Computed values

cubic SrF2 (Fm-3m), Ag substituting for Sr, 1 in 8 / LDA / total spin moment per cell 1 μ_B / largest atomic spin magnetic moment 0.562 μ_B
cubic lanthanum hexaboride (LaB6) (No. 221), (111) face, d_slab = 4.8 Å / PBE / CBM depth below vacuum 4.0 eV
rhombohedral Cd1 Ge1 O6 Sn1 Zn1 (No. 146), neutral v_Ge center, 40-atom supercell / PBE / total spin moment per cell 4 μ_B / largest atomic spin magnetic moment 0.476 μ_B
RuIr (P4/mmm) / MACE-MPA-0 (machine-learned potential) / average volume per atom 14 Å³/atom